Calculated properties

compound	space group	system	theory	remark	result
amorphous In-Ga-Zn-O (In:Ga:Zn = 1:3:6)	-	O atom (neighbours Ga at 1.82 Å (which has 3 O), Zn at 1.89 Å (4 O), Zn at 1.91 Å (4 O); 2.72 Å from the defect) at an O vacancy (charge +1; the missing O was bonded to 1 Ga and 3 Zn; nearest metals Ga at 1.8 Å, Zn at 1.9 Å, Zn at 2.3 Å, Zn at 2.7 Å and Zn at 3.0 Å)	HSE06 on r2SCAN geometries	not checked against measurements; a learned potential made the glass; this form is never the stable one in HSE06	isotropic ¹⁷O hyperfine coupling -43.7 MHz; principal ¹⁷O hyperfine value (smallest in size) -30.6 MHz; principal ¹⁷O hyperfine value (middle in size) -31.0 MHz; principal ¹⁷O hyperfine value (largest in size) -69.5 MHz
amorphous In-Ga-Zn-O (In:Ga:Zn = 1:2:1)	-	O atom (bonded to 2 In, 1 Ga and 1 Zn at 1.99 to 2.20 Å), defect-free, quenched sample 1	r2SCAN	such values missed their lab check; a learned potential made the glass	quadrupole coupling C_Q of ¹⁷O -2.52 MHz; field-gradient asymmetry η 0.35
Ta3N5	Cmcm	Mg on Ta's site, on the 8f site with 6 N neighbours at a mean 2.09 Å	G0W0 from r2SCAN + r2SCAN relaxation energies	not converged with the cell's size; not checked against measurements	transition level above valence band (+1/0) 0.87 eV
wurtzite AlN:Sc with 33.3% cation substitution and Sc columns running along the c axis	-	stress-free, Al32Sc16N48 cell, single domain	r2SCAN	-	piezoelectric constant d33 17.1 pm/V; piezoelectric constant d31 -6.3 pm/V; piezoelectric constant d15 -2.4 pm/V; piezoelectric constant d33,f of a clamped film (along c) 10.04 pm/V
an adatom of S on free-standing monolayer 1T-PtS2	-	-	rev-vdW-DF2	-	most stable charge with Fermi level in mid gap 0.00 e
SiH2SiH2* dissociation to 2 SiH2* on the Co/Si termination of CoSi(100)	-	-	harmonic transition-state theory on optB88-vdW//rev-vdW-DF2	the same calculation in rev-vdW-DF2 missed its lab check on barriers; the saddle has no imaginary mode on a rigid slab	log10 of the forward rate constant in s⁻¹ (200 °C) 7.1; log10 of the forward rate constant in s⁻¹ (300 °C) 8.2; log10 of the forward rate constant in s⁻¹ (400 °C) 8.9; log10 of the backward rate constant in s⁻¹ (300 °C, per site at unit coverages) 10.9
gaseous Mo(CO)4(PF3)	-	name: tetracarbonyl(trifluorophosphine)molybdenum	ωB97M-V//ωB97X-D3(BJ)	not checked against measurements	vertical ionization energy 8.35 eV; vertical electron affinity 1.73 eV; adiabatic electron affinity 2.01 eV; anion vertical detachment energy 2.31 eV
Nb grown pseudomorphically on Ag(100)	-	-	rev-vdW-DF2	the same calculation in r2SCAN+rVV10 missed its lab check on wetting; a layer relaxed to another structure in this method	energy per atom to add monolayer 2 from the unstrained bulk metal -0.27 eV; energy per atom to add monolayer 3 from the unstrained bulk metal 0.30 eV
sublimation Zn2(C7H12NS2)4(s) → Zn2(C7H12NS2)4(g) (C7H12NS2 has SMILES CC1CCN(C(=S)[S-])CC1)	-	molecular crystal, space group P-1, 1 formula unit per primitive cell	PBE0-D4//rev-vdW-DF2	the same calculation in rev-vdW-DF2 missed its lab check on differences between like compounds	static sublimation energy (no vibrations) 251.2 kJ/mol; sublimation enthalpy at 298 K (estimated as the static energy minus 2RT) 246.3 kJ/mol; D4 dispersion part of the static sublimation energy 245.3 kJ/mol
fluorinated rutile SnO2(110), with 4.7 terminal F and 4.7 bridging F per nm²	-	band of the skeletal bend at Sn bonded to two F and four O (mixed with the symmetric Sn-F stretch of F bonded to two Sn; 2 modes per cell), 1.3 nm² cell	PBEsol	not checked against measurements	infrared intensity (per cell, field normal to the surface) 51 km/mol
adsorbed HF on the Ru/Si-terminated (110) surface of CsCl-type RuSi	-	-	detailed balance with unit sticking on optB88-vdW//rev-vdW-DF2	the same calculation in rev-vdW-DF2 missed its lab check on binding energies	log10 of the desorption rate constant in s⁻¹ (200 °C) 11.5; log10 of the desorption rate constant in s⁻¹ (300 °C) 11.7; log10 of the desorption rate constant in s⁻¹ (400 °C) 11.9
fragmentation of adsorbed SiH3CH3 into CH3 and SiH3 adspecies on Si-terminated Mo3Si(110)	-	-	harmonic transition-state theory on optB88-vdW//rev-vdW-DF2	the same calculation in rev-vdW-DF2 missed its lab check on barriers	log10 of the forward rate constant in s⁻¹ (200 °C) 2.4; log10 of the forward rate constant in s⁻¹ (300 °C) 4.2; log10 of the forward rate constant in s⁻¹ (400 °C) 5.4; log10 of the backward rate constant in s⁻¹ (300 °C, per site at unit coverages) 5.0; log10 of the reaction probability per collision from the gas (300 °C) -1.5